ZrO2 in the antipolar Pbca structure, dual-substituted on the cation sublattice with 6.25% La and 6.25% Nb, epitaxially strained to the (001) plane of the polar phase at +2% biaxial strain, in its own lowest-energy orientation, single Zr28La2Nb2O64 SQS; HSE06 on r²SCAN+rVV10 geometries (remark: not checked against measurements); calculated Eg (counting any defect levels) 4.46 eV